monoclinic Cs4ZnCdSb2H2 (space group Pm, no. 6), -1% uniaxial strain along [001]; HSE; volume 37.9 Å3/atom
Sn4TiSe8Te2 (space group P3m1); rev-vdW-DF2; volume 26.5 Å3/atom
Ga4NP2As (space group Pm); GFN1-xTB (tight binding); volume 20.3 Å3/atom
tetragonal Ca2CrO3Cl (space group P4/nmm, no. 129); HSE06+D3(BJ); highest spin moment of any atom 2.495 μB
tetragonal CdZn4SSe4 (space group I-4m2, no. 119); r²SCAN; reciprocal of the direction-averaged inverse hole effective mass 0.313 m_e
triclinic BiNbO4 (space group P-1, no. 2), +1% biaxial strain in the (010) plane, other dimensions held; r²SCAN; average electron effective mass 1.16 m_e
orthorhombic Cd4MgBeSe4Te2 (space group Pmm2, no. 25), at 3 GPa; DD-r2SCANH; calculated smallest direct gap 2.244 eV
orthorhombic Ni3Cu3Ga2 (space group Pmmm, no. 47), +3% biaxial strain in the (010) plane, other dimensions held; HSE; calculated band-gap energy 0.00 eV
tetragonal Sc4PdAg3 (space group P4/mmm, no. 123); AM05; density of states within about 0.2 eV of the Fermi energy 0.840 states/eV per atom
hexagonal Y6IrTeSe (space group P-62c, no. 190); r²SCAN; formation energy from the elements -1.00 eV/atom
tetragonal MgZn4S3Se2 (space group I-4m2, no. 119); PET-MAD-S 1.6 (machine-learned potential) (remark: without LO-TO splitting); maximum zone-center phonon frequency (no LO-TO splitting) 362 1/cm
tetragonal BaAuAgGe2 (space group I-4m2, no. 119); r²SCAN; density of states within about 0.2 eV of the Fermi energy 0.345 states/eV per atom
orthorhombic Ti2MoCoIr2Si3 (space group Amm2, no. 38); GGA-PBEsol; lattice constant a 3.725 Å; unit cell dimension b 10.63 Å; lattice constant c 6.192 Å; density 9.744 g cm⁻³; average nearest-neighbor distance ⟨d_NN⟩ 2.418 Å
trigonal Sn2PtS6 (space group P-3m1, no. 164); r2SCAN+rVV10; reciprocal of the direction-averaged inverse hole effective mass 2.351 m_e
tetragonal CdGeS2 (space group P4/mmm, no. 123), on the lattice of MgGeS2; r²SCAN; single-crystal elastic constant C33 220.9 GPa; single-crystal elastic constant C44 32.53 GPa; Poisson's ratio ν_H in the Hill approximation 0.297; polycrystalline P-wave velocity 5.488 km/s; aggregate shear-wave velocity V_S 2.949 km/s; Θ_D (elastic) 370.2 K
LaCoPb2 (space group Cmcm); PET-OMat-S (machine-learned potential); volume 25.9 Å3/atom
orthorhombic PbSnS2 (space group Amm2, no. 38), +1% biaxial strain in the (001) plane; rSCAN; reciprocal of the direction-averaged inverse hole effective mass 0.223 m_e
tetragonal Mn2NiIn3 (space group P4/mmm, no. 123), +3% biaxial strain in the (110) plane; MS-B86bl; net magnetic moment μ 1.13 μB per atom
cubic NbGaF3 (space group Pm-3m, no. 221); HSE; volume 15.3 Å3/atom
trigonal InGa3Al4N8 (space group P3m1, no. 156), at 12 GPa; GGA-PBEsol; reciprocal of the direction-averaged inverse hole effective mass 0.808 m_e
orthorhombic C8H10 (space group Pbca, no. 61), -4.5% biaxial strain in the (100) plane, other dimensions held; rVV10 (remark: without LO-TO splitting); maximum zone-center phonon frequency (no LO-TO splitting) 3341 1/cm
trigonal AsAl4B3N8 (space group P3m1, no. 156); evGW@r2SCAN; calculated smallest direct gap 2.988 eV
Cr4CoRh (space group F-43m); LDA; calculated band-gap energy 0.00 eV
cubic RhRu7 (space group Fm-3m, no. 225); LDA (VWN); density of states within about 0.2 eV of the Fermi energy 0.992 states/eV per atom